Calculated properties

Zn3Al2SeS5 (P1, triclinic), temperature: 300 by HSE06 -> lattice thermal conductivity in its best direction at 300 K by the Boltzmann equation in HSE06 10.19 W/(m K), mean lattice thermal conductivity with one isotope of each element at 300 K by the Boltzmann equation in HSE06 9.96 W/(m K), share of the heat-carrying phonons' scattering that is by four-phonon collisions at 300 K by the Boltzmann equation in HSE06 8.7 %, free path beyond which half of the heat is carried at 300 K by the Boltzmann equation in HSE06 166.1 nm, lattice thermal conductivity along a at 300 K by the Boltzmann equation in HSE06 9.92 W/(m K), lattice thermal conductivity along b at 300 K by the Boltzmann equation in HSE06 9.66 W/(m K)
AgIn2AsS2 (I-4m2, tetragonal) by HSE06 -> lattice thermal conductivity in its best direction at 300 K by the Boltzmann equation in HSE06 3.23 W/(m K)